Computed values

GdMnSb2O8 in P2 was studied in HSE06, where its net spin moment equals 0.92 μB per atom.
monoclinic GeMnNi$_4$ in C2/m, no. 12 was studied in PBEsol, where its net spin moment equals 0.58 μB per atom.
Within r2SCAN, monoclinic Co$_2$FePd$_2$ in Cm, no. 8 is found to have a net spin moment of 1.47 μB per atom.
Within r2SCAN, a (100) film of HfWTi2O8 (about 10 Å thick ({100} on the underlying tetragonal axes), with S for the outermost O) is found to have a net spin moment of 0.17 μB per atom.
Mn3Fe3Co5Si5 in R3m was studied in HSE06, where its net spin moment equals 1.27 μB per atom.
Within BEEF-vdW, hexagonal AgAuNi$_7$PdSr$_2$ in P$\bar{6}$m2, no. 187 is found to have a net spin moment of 0.24 μB per atom.
Within BEEF-vdW, hexagonal CoNi$_6$Pt in P$\bar{6}$m2, no. 187 is found to have a net spin moment of 0.74 μB per atom.
Within TM, orthorhombic AlCoGaHf$_2$Ir$_2$Ni in I2$_1$2$_1$2$_1$, no. 24 is found to have a net spin moment of 0.16 μB per atom.
Within r2SCAN, tetragonal CeCoSb$_2$ in P4/nmm, no. 129 is found to have a net spin moment of 0.49 μB per atom.
Within r2SCAN, α-manganous sulfide in Fm$\bar{3}$m, no. 225 is found to have a net spin moment of 2.49 μB per atom.
Within optB88-vdW, orthorhombic CrGaSe$_3$ in Cmc2$_1$, no. 36 is found to have a net spin moment of 0.60 μB per atom.
Within HSE06, a (110) slab of tetragonal Fe$_4$NiPt$_3$ in P4/mmm, no. 123 (thickness t = 9.4 Å) is found to have a net spin moment of 1.89 μB per atom.
orthorhombic FeMn$_4$Pt$_3$ in Pmmm, no. 47 was studied in PBEsol, where its net spin moment equals 2.08 μB per atom.
A (100) slab of tetragonal Br$_5$Cs$_2$MoO in I4mm, no. 107 (thickness t = 7.5 Å) was studied in PBEsol, where its net spin moment equals 0.11 μB per atom.
Within HSE12s, a (110) slab of cubic AlNiPdRh in F$\bar{4}$3m, no. 216 (thickness t = 6.3 Å) is found to have a net spin moment of 0.46 μB per atom.
Within HSE06, Fe3Ga2 in R-3m (remark: doubtful: the cells may be in different spin or electronic states, so their differences needn't come from the stated change) is found to have a net spin moment of 1.60 μB per atom.
The (110) surface of MnPtCuAl in F-43m (4.2 Å film) was studied in HSE06, where its net spin moment equals 1.14 μB per atom.
Within PBEsol, the (11-20) surface of La2CoNiO6 in R-3 (10.9 Å film) is found to have a net spin moment of 0.24 μB per atom.
Within MS-B86bl, Ni2Cu3Ag3Al2 in Pm is found to have a net spin moment of 0.08 μB per atom.
Within LDA, a (10$\bar{1}$0) slab of trigonal Co$_3$FeNi$_8$ in P$\bar{3}$1m, no. 162 (thickness t = 3.7 Å) is found to have a net spin moment of 1.17 μB per atom.
Within PBEsol, the (11-20) surface of RuNiCu2 in R3m (6.4 Å film) is found to have a net spin moment of 0.10 μB per atom.
Within HISS, a (10$\bar{1}$0) slab of rhombohedral AuNiPd$_2$ in R$\bar{3}$m, no. 166 (thickness t = 6.4 Å) is found to have a net spin moment of 0.41 μB per atom.
Within vdW-DF-cx, a (11$\bar{2}$0) slab of trigonal Co$_3$NiRh$_2$ in P3m1, no. 156 (thickness t = 3.9 Å) is found to have a net spin moment of 1.21 μB per atom.
The (100) surface of MnCoSn4 in I422 (12.9 Å film) was studied in WC, where its net spin moment equals 0.52 μB per atom.